First-principles data

formula  symmetry  system  method  remark  result
GaN  -  2D form  DFT-PBE  without LO-TO splitting  ω$_{max}$(Γ) 697 cm-1
Zr$_{2}$N$_{2}$O  P1  -  DFT-PBE  -  calculated minimum direct band gap 1.966 eV
Ta$_{2}$YLaO$_{8}$  P2  +1% axial strain in the [010] direction  DFT-PBE  -  calculated minimum direct band gap 4.209 eV
NbTi$_{2}$HfN$_{4}$  P2/m  -  DFT-PBEsol  -  avg. NN distance at the Hf site (6 neighbors) 2.198 Å